Computed values

Calculations on ordered Hf0.5Zr0.5NiCuIn [P-4m2, no. 115] with DFT-r2SCAN yield a Hf 5d electron count per atom (filled states) of 3.3, a mean energy of the filled hafnium 5d states measured from the Fermi level of -2.56 eV, a Zr 4d electron count per atom (filled states) of 3.3, a mean energy of the filled zirconium 4d states measured from the Fermi level of -2.36 eV, a Ni 3d electron count per atom (filled states) of 8.9 and a mean energy of the filled nickel 3d states measured from the Fermi level of -1.79 eV. With DFT-r2SCAN, we obtain for Ti10BSb6 [P-31m, no. 162] a mean atomic volume of 17.7 Å^3/atom. Calculations on SrCd(SO4)2 [P-3, no. 147] with DFT-r2SCAN yield a zz component of the S electric-field-gradient tensor in its principal axis system of -0.93 ×10²¹ V/m², a sulfur electric field gradient (EFG) asymmetry parameter of 0.00, a magnitude of e²qQ/h at the S site of 1.56 MHz and a highest NQR transition frequency for S of 0.781 MHz. Calculations on Sc6Sb5Se [C2/m] with DFT-r2SCAN yield a Sc–Se nearest-neighbor distance of 2.85 Å and a Sc–Sb nearest-neighbor distance of 2.91 Å.